Calculated properties

Compound, System, Functional, Remark, Result
amorphous InGaZnO4 (cooled at 270 K/ps), "O atom (neighbours Ga at 1.85 Å (which has 5 O), In at 2.09 Å (6 O), In at 2.11 Å (5 O); 2.78 Å from the defect) at an O vacancy holding two H (charge 0; as two H on metals; the missing O was bonded to 2 In and 2 Zn; nearest metals Zn at 1.8 Å, Zn at 2.0 Å, In at 2.2 Å, Ga at 3.4 Å and Ga at 3.5 Å)", LAK on r2SCAN geometries, such values missed their lab check; a learned potential made the glass; includes a lasting rearrangement of the glass, ¹⁷O quadrupole coupling C_Q (eQV_zz/h) 5.48 MHz; ηQ 0.23
OH-covered a-SiO₂ with 4.1 OH nm⁻², "reaction O-H* + O-SiH(NMe2)2* → (O)2SiH(NMe2)* + HNMe2 (later ligand exchange; following O-H* + SiH(NMe2)3 → O-SiH(NMe2)2* + HNMe2; the grafted Si is bonded to one O of the surface), A = 1.45 nm² per surface cell", HSE06-D3(BJ)//r2SCAN+rVV10, r2SCAN+rVV10 missed its lab check on barriers; one patch of a glass that a learned potential made, activation barrier 0.61 eV; activation energy of the reverse reaction starting from the adsorbed products 0.72 eV